HSE06 hybrid DFT gives Mo_C in cubic diamond (C) (charge -1, spin 1/2, about D2d symmetry, nucleus: C with 4 C at 1.54 to 1.56 Å, 2.96 Å from the atom with the most spin, mean of 4 alike) an isotropic ¹³C hyperfine coupling constant of 1.80 MHz, a dipolar ¹³C hyperfine coupling constant T (A∥ = a_iso + 2T) of 0.76 MHz and an atomic spin population (Voronoi partitioning) of 0.004 electrons.
DD-PBE0 on HSE06 geometries predicts that the B_Si-Be_Si associate in 4H-SiC (4H polytype, charge 0, spin 1/2, on the hexagonal site of Si and the hexagonal site of Si, about C1 symmetry, nucleus: C with 1 Be at 1.82 Å and 3 Si at 1.86 to 1.87 Å, with the most spin) (remark: the cell is far too small for this state) has an isotropic ¹³C hyperfine coupling constant of 7.25 MHz, a dipolar ¹³C hyperfine coupling constant T (A∥ = a_iso + 2T) of 8.56 MHz and an atomic spin population (Voronoi partitioning) of 0.081 electrons.